{"compound": "CaZr₂Ag₂", "space_group": "I4/mmm, no. 139", "method": "rev-vdW-DF2", "average DOS within approximately ±0.2 eV of the Fermi level [states/eV per atom]": 1.058}
{"compound": "Zr₄CN₃", "space_group": "Pmmm, no. 47", "method": "PBEsol", "average DOS within approximately ±0.2 eV of the Fermi level [states/eV per atom]": 0.315, "Voigt–Reuss–Hill shear modulus [GPa]": 170.1, "aggregate Young's modulus Y (VRH) [GPa]": 419.1, "VRH Poisson's ratio": 0.232, "longitudinal sound velocity vl (polycrystalline) [km s⁻¹]": 8.219, "speed of sound (shear waves, polycrystal) [km s⁻¹]": 4.854}
{"compound": "GeTe₃", "space_group": "P4/mmm, no. 123", "method": "LDA", "remark": "doubtful", "average DOS within approximately ±0.2 eV of the Fermi level [states/eV per atom]": 0.399, "mean magnitude of the group velocity on the Fermi surface [10⁵ m/s]": 10.85}
{"compound": "MnAl", "space_group": "Pm-3m", "system": "+2% biaxial strain in the (111) plane", "experimental value": "unstrained MnAl (τ, P4/mmm): ordered moment = 1.94 μB (for Mn)", "method": "SCAN+rVV10", "average DOS within approximately ±0.2 eV of the Fermi level [states/eV per atom]": 0.519, "mean magnitude of the group velocity on the Fermi surface [10⁵ m/s]": 5.169, "spin polarisation near the Fermi level [%]": -48.17, "largest local spin magnetic moment μ_spin [μB]": 3.392, "ΔE vs. the undeformed cell [meV/atom]": 12.65, "mean in-plane stress (negative in compression) [GPa]": 6.775}